Relaxed structures from a DFT study of Ti on Al's site at the threading edge (a-type) dislocation in AlN (P63mc)

They can include metastable forms and reference structures, such as a clean host or a free molecule. Learned potentials proposed many of the starting structures, and made any amorphous part.

The defect in the dipole's cell (Al339N340Ti, charge -1), relaxed in r2SCAN:
680
Lattice="26.4386 0 -0.0002 1.6211 26.9622 -0.0001 0 0 9.9566" pbc="T T T"
Al 27.461 22.088 0.002
Al 25.545 24.573 0
Ti 22.414 20.692 1.487
N 8.978 9.057 1.824
N 22.186 16.256 1.847
N 20.878 19.086 1.759
N 23.483 19.072 1.774
N 20.212 21.892 1.82
N 18.925 0.183 1.899
N 22.194 0.158 1.904
N 15.613 0.347 1.899
N 25.501 0.271 1.904
N 2.387 0.438 1.901
N 12.292 0.546 1.899
N 5.706 0.603 1.901
N 8.997 0.66 1.901
N 20.574 2.819 1.897
N 23.811 2.838 1.899
N 0.649 2.948 1.901
N 17.332 2.891 1.898
N 3.967 3.116 1.901
N 14.036 3.058 1.9
N 7.329 3.312 1.904
N 10.682 3.282 1.902
N 19.012 5.513 1.894
N 22.19 5.483 1.894
N 25.38 5.532 1.896
N 15.81 5.624 1.899
N 2.169 5.662 1.902
N 12.533 5.834 1.907
N 5.468 5.879 1.909
N 8.981 6.246 1.934
N 20.659 8.187 1.884
N 23.723 8.193 1.885
N 17.615 8.275 1.884
N 26.774 8.292 1.887
N 14.624 8.449 1.882
N 3.332 8.481 1.883
N 11.747 8.724 1.86
N 6.202 8.767 1.859
N 19.207 10.95 1.874
N 22.188 10.889 1.874
N 25.171 10.958 1.878
N 1.677 11.143 1.881
N 16.265 11.125 1.877
N 4.581 11.387 1.875
N 13.363 11.36 1.873
N 7.481 11.623 1.86
N 10.475 11.611 1.86
N 20.711 13.612 1.859
N 23.66 13.615 1.864
N 17.796 13.8 1.87
N 26.576 13.81 1.877
N 3.048 14.041 1.879
N 14.889 14.027 1.873
N 5.98 14.241 1.874
N 11.967 14.232 1.871
N 8.976 14.307 1.871
N 19.309 16.456 1.857
N 25.054 16.461 1.873
N 1.515 16.704 1.878
N 16.414 16.701 1.866
N 4.463 16.887 1.88
N 13.475 16.885 1.873
N 7.464 16.983 1.879
N 10.482 16.982 1.876
N 18.035 19.365 1.858
N 26.314 19.353 1.884
N 2.858 19.521 1.884
N 15.071 19.533 1.873
N 5.902 19.633 1.885
N 12.04 19.641 1.88
N 8.974 19.675 1.883
N 24.126 21.86 1.867
N 16.956 22.094 1.895
N 27.412 22.065 1.909
N 4.199 22.222 1.897
N 7.39 22.313 1.892
N 10.566 22.324 1.89
N 13.746 22.25 1.889
N 22.177 24.415 1.901
N 25.541 24.55 1.915
N 18.805 24.603 1.901
N 2.439 24.737 1.902
N 15.488 24.801 1.893
N 5.728 24.89 1.898
N 12.222 24.938 1.894
N 8.981 24.968 1.896
Al 22.155 18.009 2.45
Al 19.406 18.267 2.428
Al 18.569 21.119 2.431
Al 20.444 23.619 2.444
Al 18.942 1.989 2.475
Al 22.191 1.964 2.478
Al 15.655 2.143 2.476
Al 25.468 2.065 2.48
Al 2.338 2.228 2.481
Al 12.329 2.349 2.477
Al 5.675 2.405 2.479
Al 9.001 2.473 2.478
Al 20.594 4.617 2.479
Al 23.793 4.635 2.48
Al 0.581 4.739 2.482
Al 17.389 4.688 2.478
Al 14.136 4.849 2.482
Al 3.857 4.902 2.484
Al 7.229 5.106 2.499
Al 10.797 5.069 2.506
Al 19.108 7.31 2.481
Al 22.191 7.279 2.481
Al 25.279 7.328 2.483
Al 16.053 7.419 2.483
Al 1.906 7.452 2.486
Al 4.899 7.641 2.488
Al 13.06 7.604 2.486
Al 7.712 7.943 2.496
Al 10.223 7.91 2.491
Al 20.681 9.98 2.478
Al 23.698 9.985 2.479
Al 17.685 10.072 2.478
Al 26.697 10.088 2.482
Al 3.21 10.279 2.482
Al 14.736 10.251 2.478
Al 6.109 10.539 2.478
Al 11.835 10.506 2.475
Al 8.975 10.756 2.475
Al 19.207 12.737 2.471
Al 22.186 12.671 2.472
Al 25.166 12.744 2.478
Al 1.659 12.942 2.48
Al 16.278 12.926 2.473
Al 4.572 13.175 2.479
Al 13.369 13.153 2.474
Al 7.492 13.373 2.48
Al 10.455 13.364 2.479
Al 20.699 15.384 2.461
Al 23.665 15.384 2.472
Al 17.797 15.599 2.465
Al 26.57 15.604 2.478
Al 3.039 15.836 2.479
Al 14.895 15.826 2.47
Al 5.985 16.017 2.481
Al 11.957 16.009 2.477
Al 8.973 16.078 2.479
Al 24.958 18.248 2.471
Al 1.417 18.499 2.479
Al 16.511 18.503 2.462
Al 4.407 18.673 2.48
Al 13.531 18.673 2.472
Al 7.448 18.764 2.479
Al 10.5 18.764 2.476
Al 25.827 21.103 2.478
Al 2.631 21.296 2.479
Al 15.311 21.311 2.463
Al 5.817 21.417 2.477
Al 12.138 21.425 2.471
Al 8.98 21.46 2.475
Al 23.89 23.619 2.476
Al 27.256 23.844 2.481
Al 17.104 23.878 2.462
Al 4.116 24.006 2.478
Al 13.827 24.039 2.469
Al 7.369 24.101 2.476
Al 10.594 24.114 2.473
Al 22.174 26.245 2.468
Al 25.489 26.347 2.481
Al 18.861 26.393 2.472
Al 2.379 26.522 2.48
Al 15.539 26.595 2.471
Al 5.697 26.682 2.477
Al 12.246 26.737 2.473
Al 8.982 26.767 2.475
N 7.682 7.848 4.346
N 10.255 7.825 4.346
N 8.973 10.725 4.332
N 20.687 15.35 4.336
N 23.676 15.353 4.345
N 22.185 17.953 4.308
N 19.396 18.223 4.317
N 18.939 2.015 4.388
N 22.195 1.99 4.389
N 25.47 2.092 4.389
N 15.652 2.169 4.388
N 2.34 2.258 4.39
N 5.679 2.433 4.394
N 12.322 2.377 4.392
N 9 2.497 4.393
N 20.595 4.631 4.383
N 17.391 4.703 4.384
N 23.794 4.651 4.384
N 0.578 4.758 4.386
N 3.852 4.924 4.39
N 14.138 4.869 4.389
N 7.239 5.134 4.397
N 10.772 5.106 4.396
N 19.112 7.307 4.373
N 22.192 7.279 4.374
N 25.276 7.327 4.375
N 1.891 7.444 4.373
N 16.066 7.409 4.372
N 4.866 7.616 4.367
N 13.09 7.578 4.366
N 20.678 9.967 4.366
N 23.701 9.974 4.368
N 17.678 10.054 4.366
N 26.703 10.073 4.37
N 14.73 10.229 4.367
N 3.215 10.259 4.37
N 6.112 10.509 4.357
N 11.83 10.476 4.358
N 19.194 12.713 4.356
N 22.186 12.652 4.357
N 25.179 12.723 4.362
N 1.672 12.921 4.369
N 16.261 12.901 4.362
N 13.352 13.128 4.363
N 4.585 13.152 4.366
N 10.445 13.342 4.355
N 7.498 13.353 4.356
N 17.782 15.571 4.351
N 26.576 15.587 4.363
N 3.049 15.816 4.369
N 14.88 15.802 4.361
N 5.992 16.002 4.366
N 11.946 15.992 4.362
N 8.972 16.065 4.364
N 24.927 18.244 4.358
N 1.408 18.482 4.369
N 16.508 18.48 4.355
N 4.405 18.664 4.375
N 13.529 18.662 4.366
N 7.447 18.76 4.373
N 10.499 18.759 4.37
N 18.582 21.112 4.377
N 25.779 21.106 4.401
N 2.615 21.304 4.388
N 15.321 21.315 4.376
N 5.812 21.425 4.383
N 12.141 21.431 4.377
N 8.98 21.468 4.379
N 23.868 23.644 4.404
N 20.472 23.667 4.385
N 17.105 23.903 4.378
N 27.25 23.871 4.393
N 4.115 24.029 4.389
N 7.37 24.12 4.385
N 10.594 24.131 4.382
N 13.825 24.058 4.381
N 22.176 26.283 4.392
N 18.861 26.419 4.389
N 25.489 26.375 4.394
N 2.382 26.554 4.392
N 15.533 26.622 4.386
N 5.7 26.71 4.39
N 8.983 26.79 4.388
N 12.243 26.76 4.387
Al 12.545 5.839 4.942
Al 5.451 5.886 4.942
Al 8.976 6.301 4.864
Al 8.976 8.998 4.945
Al 22.179 16.238 4.946
Al 19.312 16.443 4.94
Al 18.077 19.34 4.945
Al 16.998 22.1 4.946
Al 18.923 0.203 4.963
Al 22.195 0.18 4.966
Al 25.498 0.294 4.969
Al 15.617 0.362 4.961
Al 2.385 0.465 4.968
Al 5.707 0.624 4.964
Al 12.294 0.565 4.96
Al 8.998 0.676 4.962
Al 20.574 2.834 4.965
Al 17.332 2.908 4.963
Al 23.811 2.857 4.966
Al 0.646 2.971 4.966
Al 3.964 3.14 4.963
Al 14.038 3.077 4.96
Al 7.328 3.334 4.956
Al 10.682 3.307 4.955
Al 19.017 5.52 4.963
Al 22.191 5.492 4.965
Al 25.375 5.544 4.964
Al 15.821 5.631 4.959
Al 2.157 5.673 4.96
Al 20.66 8.185 4.966
Al 23.721 8.192 4.967
Al 17.618 8.268 4.966
Al 26.77 8.288 4.968
Al 14.631 8.434 4.966
Al 3.324 8.467 4.968
Al 6.205 8.73 4.959
Al 11.744 8.69 4.958
Al 19.201 10.938 4.964
Al 22.188 10.882 4.966
Al 25.176 10.948 4.968
Al 1.683 11.129 4.968
Al 16.257 11.108 4.963
Al 13.352 11.338 4.963
Al 4.591 11.365 4.967
Al 7.491 11.595 4.965
Al 10.463 11.582 4.963
Al 20.704 13.6 4.961
Al 23.664 13.603 4.966
Al 17.785 13.784 4.957
Al 26.583 13.798 4.966
Al 3.06 14.023 4.968
Al 14.876 14.007 4.961
Al 5.991 14.223 4.968
Al 11.954 14.213 4.965
Al 8.975 14.292 4.966
Al 25.041 16.455 4.96
Al 1.513 16.688 4.971
Al 16.413 16.684 4.957
Al 4.465 16.873 4.971
Al 13.472 16.87 4.964
Al 7.464 16.974 4.969
Al 10.48 16.972 4.967
Al 20.911 19.059 4.981
Al 26.274 19.337 4.97
Al 2.836 19.512 4.975
Al 15.092 19.522 4.961
Al 5.895 19.631 4.972
Al 12.048 19.636 4.966
Al 8.975 19.674 4.969
N 22.125 20.757 4.996
Al 20.359 21.869 4.996
Al 27.371 22.077 4.972
Al 4.183 22.233 4.97
Al 7.387 22.322 4.968
Al 10.572 22.332 4.965
Al 13.762 22.257 4.96
Al 22.173 24.452 4.969
Al 18.824 24.598 4.954
Al 25.527 24.562 4.979
Al 2.429 24.757 4.972
Al 15.498 24.813 4.959
Al 5.725 24.909 4.968
Al 8.982 24.984 4.965
Al 12.226 24.952 4.962
Al 23.407 19.083 5.082
Al 23.983 21.867 5.109
N 11.747 8.724 6.838
N 6.202 8.767 6.837
N 8.978 9.056 6.802
N 7.481 11.623 6.838
N 10.475 11.611 6.838
N 20.708 13.602 6.838
N 23.662 13.608 6.843
N 17.791 13.79 6.845
N 11.966 14.232 6.849
N 8.976 14.306 6.849
N 22.178 16.221 6.805
N 19.297 16.429 6.821
N 25.057 16.449 6.838
N 16.41 16.698 6.847
N 20.818 19.013 6.826
N 26.336 19.344 6.843
N 18.014 19.352 6.827
N 15.061 19.534 6.848
N 16.942 22.098 6.847
N 18.926 0.181 6.88
N 22.195 0.162 6.882
N 15.615 0.343 6.876
N 25.506 0.281 6.881
N 2.389 0.441 6.879
N 12.292 0.546 6.877
N 5.707 0.603 6.879
N 8.997 0.66 6.879
N 20.573 2.82 6.875
N 23.811 2.84 6.878
N 17.332 2.89 6.876
N 0.651 2.951 6.878
N 3.967 3.117 6.879
N 14.036 3.057 6.878
N 7.329 3.312 6.882
N 10.682 3.282 6.88
N 19.012 5.513 6.872
N 22.19 5.483 6.872
N 25.38 5.533 6.875
N 15.81 5.623 6.877
N 2.17 5.662 6.88
N 12.533 5.833 6.885
N 5.468 5.879 6.887
N 8.981 6.246 6.912
N 20.659 8.186 6.862
N 23.723 8.192 6.863
N 17.614 8.273 6.862
N 26.775 8.292 6.865
N 14.624 8.448 6.86
N 3.332 8.481 6.861
N 19.205 10.945 6.852
N 22.188 10.886 6.852
N 25.172 10.955 6.855
N 1.677 11.142 6.858
N 16.264 11.121 6.854
N 4.582 11.386 6.853
N 13.363 11.359 6.851
N 26.578 13.806 6.853
N 3.05 14.04 6.857
N 14.887 14.025 6.851
N 5.98 14.241 6.852
N 1.518 16.701 6.859
N 4.465 16.886 6.858
N 13.473 16.885 6.851
N 7.464 16.982 6.856
N 10.481 16.982 6.854
N 23.475 19.092 6.923
N 2.867 19.52 6.861
N 5.905 19.633 6.862
N 12.037 19.641 6.857
N 8.974 19.676 6.86
N 20.206 21.857 6.886
N 24.227 21.898 6.938
N 27.439 22.071 6.865
N 4.206 22.224 6.87
N 7.392 22.313 6.869
N 10.566 22.325 6.866
N 13.741 22.252 6.861
N 22.18 24.415 6.894
N 18.807 24.59 6.867
N 25.561 24.579 6.889
N 2.443 24.741 6.88
N 15.488 24.8 6.87
N 5.729 24.891 6.876
N 12.221 24.938 6.872
N 8.981 24.969 6.874
Al 21.735 20.621 7.282
Al 19.204 12.731 7.45
Al 20.691 15.37 7.44
Al 23.669 15.376 7.447
Al 17.787 15.582 7.442
Al 14.889 15.823 7.45
Al 22.174 17.946 7.436
Al 19.331 18.203 7.431
Al 24.985 18.237 7.443
Al 16.487 18.499 7.442
Al 18.481 21.105 7.423
Al 25.872 21.103 7.424
Al 2.643 21.299 7.447
Al 15.297 21.314 7.436
Al 12.134 21.426 7.447
Al 20.436 23.643 7.449
Al 17.097 23.877 7.44
Al 13.824 24.04 7.446
Al 18.86 26.388 7.447
Al 15.538 26.594 7.449
Al 18.942 1.988 7.455
Al 22.191 1.966 7.457
Al 15.655 2.141 7.454
Al 25.47 2.071 7.459
Al 2.339 2.23 7.458
Al 12.329 2.349 7.455
Al 5.676 2.405 7.457
Al 9.001 2.473 7.455
Al 20.593 4.617 7.457
Al 23.793 4.636 7.459
Al 0.582 4.741 7.46
Al 17.389 4.688 7.457
Al 14.137 4.848 7.46
Al 3.858 4.903 7.462
Al 7.229 5.106 7.477
Al 10.797 5.068 7.484
Al 19.108 7.309 7.459
Al 22.191 7.278 7.459
Al 25.28 7.328 7.461
Al 16.053 7.418 7.461
Al 1.906 7.452 7.464
Al 4.899 7.641 7.466
Al 13.06 7.603 7.464
Al 7.712 7.943 7.474
Al 10.223 7.91 7.469
Al 20.68 9.978 7.456
Al 23.698 9.984 7.457
Al 17.683 10.069 7.456
Al 26.698 10.087 7.46
Al 14.735 10.249 7.456
Al 3.211 10.279 7.46
Al 6.109 10.539 7.456
Al 11.835 10.505 7.453
Al 8.975 10.755 7.453
Al 22.186 12.667 7.45
Al 25.168 12.741 7.455
Al 1.66 12.94 7.457
Al 16.274 12.92 7.45
Al 4.573 13.174 7.457
Al 13.367 13.152 7.453
Al 7.492 13.373 7.459
Al 10.455 13.364 7.457
Al 26.572 15.599 7.454
Al 3.043 15.834 7.458
Al 5.987 16.016 7.459
Al 11.955 16.009 7.455
Al 8.973 16.077 7.458
Al 1.429 18.498 7.456
Al 4.413 18.672 7.457
Al 13.523 18.673 7.45
Al 7.449 18.764 7.456
Al 10.498 18.764 7.454
Al 5.82 21.417 7.452
Al 8.98 21.461 7.452
Al 23.93 23.624 7.472
Al 27.261 23.844 7.452
Al 4.119 24.007 7.453
Al 7.37 24.102 7.453
Al 10.594 24.115 7.451
Al 22.178 26.244 7.454
Al 25.497 26.359 7.458
Al 2.381 26.526 7.457
Al 5.698 26.683 7.455
Al 12.246 26.737 7.451
Al 8.982 26.767 7.453
N 16.066 7.408 9.35
N 4.867 7.615 9.345
N 13.089 7.578 9.344
N 7.682 7.848 9.324
N 10.255 7.825 9.324
N 20.678 9.966 9.344
N 23.701 9.972 9.346
N 17.678 10.052 9.344
N 26.705 10.07 9.348
N 14.729 10.226 9.345
N 3.217 10.256 9.348
N 6.114 10.508 9.336
N 11.83 10.476 9.336
N 8.973 10.725 9.311
N 22.187 12.649 9.335
N 19.193 12.711 9.335
N 25.182 12.717 9.341
N 1.679 12.912 9.346
N 16.258 12.894 9.34
N 4.589 13.149 9.344
N 13.351 13.127 9.341
N 10.445 13.341 9.333
N 7.5 13.352 9.334
N 23.684 15.346 9.327
N 20.69 15.35 9.321
N 17.771 15.553 9.33
N 26.598 15.562 9.342
N 3.061 15.809 9.348
N 14.874 15.798 9.34
N 5.998 15.999 9.345
N 11.944 15.991 9.341
N 8.973 16.064 9.342
N 22.204 17.923 9.276
N 19.316 18.168 9.297
N 25.065 18.168 9.314
N 16.477 18.475 9.334
N 13.517 18.66 9.344
N 10.496 18.758 9.348
N 21.465 20.694 9.327
N 18.41 21.113 9.334
N 25.992 21.092 9.349
N 18.941 2.011 9.366
N 22.194 1.987 9.368
N 25.472 2.095 9.368
N 15.65 2.172 9.366
N 2.342 2.261 9.368
N 5.679 2.434 9.372
N 12.32 2.38 9.37
N 8.999 2.498 9.371
N 20.595 4.629 9.361
N 17.392 4.702 9.362
N 23.793 4.65 9.362
N 0.579 4.758 9.364
N 3.853 4.925 9.368
N 14.138 4.87 9.367
N 7.239 5.135 9.375
N 10.771 5.107 9.374
N 19.112 7.306 9.351
N 22.192 7.278 9.352
N 25.276 7.326 9.353
N 1.892 7.444 9.352
N 1.459 18.473 9.35
N 4.426 18.662 9.352
N 7.453 18.759 9.351
N 2.668 21.307 9.365
N 15.279 21.319 9.352
N 5.827 21.426 9.361
N 12.13 21.432 9.355
N 8.981 21.469 9.357
N 23.921 23.631 9.39
N 20.42 23.698 9.355
N 17.085 23.91 9.359
N 27.273 23.876 9.375
N 4.125 24.033 9.367
N 7.372 24.122 9.364
N 10.592 24.133 9.361
N 13.817 24.062 9.359
N 22.181 26.268 9.374
N 18.851 26.429 9.364
N 25.496 26.381 9.376
N 2.387 26.561 9.37
N 15.529 26.628 9.364
N 5.702 26.714 9.368
N 8.983 26.792 9.366
N 12.241 26.763 9.365
Al 8.977 6.301 9.843
Al 23.55 19.055 9.806
Al 18.923 0.196 9.938
Al 22.195 0.176 9.945
Al 25.502 0.298 9.948
Al 15.613 0.368 9.94
Al 2.388 0.468 9.946
Al 5.708 0.626 9.943
Al 12.291 0.568 9.939
Al 8.998 0.678 9.94
Al 20.574 2.833 9.943
Al 17.332 2.906 9.94
Al 23.811 2.856 9.944
Al 0.647 2.972 9.944
Al 3.965 3.141 9.942
Al 14.037 3.079 9.938
Al 7.328 3.335 9.934
Al 10.681 3.308 9.933
Al 19.017 5.52 9.941
Al 22.19 5.491 9.943
Al 25.375 5.543 9.942
Al 15.821 5.63 9.937
Al 2.157 5.673 9.939
Al 12.545 5.84 9.921
Al 5.452 5.886 9.921
Al 20.66 8.184 9.944
Al 23.721 8.191 9.945
Al 17.618 8.266 9.944
Al 26.77 8.286 9.946
Al 14.631 8.432 9.944
Al 3.324 8.466 9.947
Al 6.206 8.73 9.938
Al 11.744 8.69 9.936
Al 8.977 8.998 9.923
Al 19.201 10.937 9.943
Al 22.188 10.88 9.944
Al 25.177 10.944 9.947
Al 1.686 11.124 9.947
Al 16.256 11.104 9.943
Al 13.352 11.337 9.942
Al 4.592 11.364 9.945
Al 7.491 11.594 9.943
Al 10.463 11.582 9.941
Al 20.705 13.597 9.939
Al 23.667 13.597 9.943
Al 17.78 13.775 9.939
Al 26.592 13.784 9.946
Al 3.063 14.019 9.946
Al 14.875 14.005 9.94
Al 5.992 14.222 9.947
Al 11.954 14.212 9.943
Al 8.975 14.291 9.944
Al 22.189 16.234 9.943
Al 19.296 16.418 9.935
Al 25.07 16.42 9.947
Al 1.526 16.68 9.945
Al 16.407 16.679 9.933
Al 4.472 16.872 9.949
Al 13.469 16.869 9.943
Al 7.467 16.973 9.948
Al 10.48 16.972 9.945
Al 20.845 19.005 9.862
Al 18.036 19.338 9.932
Al 15.073 19.524 9.941
Al 12.042 19.637 9.945
Al 8.976 19.675 9.948
Al 24.31 21.801 9.901
Al 20.126 21.865 9.899
Al 16.93 22.108 9.944
Al 7.393 22.325 9.947
Al 10.568 22.334 9.944
Al 13.742 22.261 9.942
Al 22.171 24.42 9.935
Al 18.807 24.616 9.943
Al 2.44 24.768 9.949
Al 15.489 24.821 9.938
Al 5.729 24.914 9.947
Al 8.983 24.986 9.944
Al 12.223 24.955 9.941
Al 26.342 19.323 9.955
Al 2.868 19.514 9.953
Al 5.906 19.632 9.951
Al 4.209 22.238 9.951
